Q: What does r2SCAN give for Hf3Sn2B3 [P-6m2]?
A: The energy of formation is -0.7 eV per atom.

Task: estimate the r²SCAN+rVV10 result for RbSc8Cl8 [R-3m].
Answer: volume 27 Å³ per atom